According to PBEsol, PbZrO3 in P4mm (-2% biaxial strain in the (001) plane) has an ε⊥ (normal to the (001) plane) of 2.717 %.

At the PBE level, MnCoNi4Al4 in P4mm, tetragonal (biaxially strained by +2% in the (001) plane) shows an ε⊥ (normal to the (001) plane) of -2.443 %.

At the PBE level, Ba2TiSnO6 in P4/mmm, tetragonal (biaxially strained by +4.5% in the (001) plane) shows an ε⊥ (normal to the (001) plane) of -2.606 %.

At the PBE level, Cd2ZnS3 in I-4m2, tetragonal (biaxially strained by +1.5% in the (001) plane) shows an ε⊥ (normal to the (001) plane) of -1.974 %.

At the PBE level, Ta3Nb4Ru7 in P4mm, tetragonal (biaxially strained by +1.5% in the (001) plane) shows an ε⊥ (normal to the (001) plane) of -1.928 %.

According to PBEsol, Co2Ni3Si10 in I4/mmm, tetragonal (biaxially strained by -2.25% in the (001) plane) has an ε⊥ (normal to the (001) plane) of 2.616 %.

At the PBEsol level, InHF2 in P4/mmm, tetragonal (biaxially strained by -0.8% in the (001) plane) shows an ε⊥ (normal to the (001) plane) of 0.194 %.

According to PBEsol, NaLiH2 in P4/mmm (+1% biaxial strain in the (001) plane) has an ε⊥ (normal to the (001) plane) of -0.433 %.